Simulation summary

We ran r²SCAN on CrN [Cmcm] and found that its net spin moment is 0.0 μ_B/atom.
We ran r²SCAN on monoclinic La₅Cu₂Ga₅ [C2/m] and found that its mean net atomic charge of La from Bader analysis is 1.30 e, its mean net atomic charge of Cu from Bader analysis is -0.70 e and its mean net atomic charge of Ga from Bader analysis is -1.02 e.
We ran r2SCAN+rVV10 shifted to the HSE06 gap on monoclinic C₄H₆ClN₃O₄ [P2₁/c] and found that its refractive index at 589 nm for light polarized at 30° to a is 1.69, its refractive index at 589 nm for light polarized along b is 1.72 and its refractive index (589 nm, 12° from c) is 1.82.
We ran r²SCAN on tetragonal LaNi₄Sb₂ [P4₂/mnm] and found that its volume-specific absorption cross-section σ_abs/V of a small sphere in H₂O (400–700 nm) is 19 μm²/μm³ and its volume-specific absorption cross-section σ_abs/V of a small sphere in H₂O (700–1350 nm) is 6.7 μm²/μm³.
When La12In3Sn [P4/mmm] is calculated with r²SCAN, the elastic shear modulus is 23.0 GPa, the Young's modulus E is 57.3 GPa, the Poisson's ratio is 0.24, the theoretical density is 6.77 g/cc, the B is 37.3 GPa and the universal elastic anisotropy (A_U) is 0.25.
When rhombohedral Ca₂Mg₄Zn [R-3m] is calculated with r²SCAN, the magnitude of the Zn quadrupole coupling constant is 0.826 MHz and the highest Zn NQR frequency is 0.248 MHz.
We ran r2SCAN+rVV10 on trigonal KNaThBr₆ [P-31c] and found that its E_hull is 21 meV atom⁻¹, its cohesive energy is 3.85 eV per atom, its theoretical density is 3.92 g/cc and its SOC-corrected formation energy is -1.925 eV per atom.
When tetragonal Ca₃LaZn₄ [P4/mmm] is calculated with r²SCAN, the imaginary part of the interband dielectric function at 3 eV is 5.7 and the imaginary part of the interband dielectric function at 5 eV is 3.9.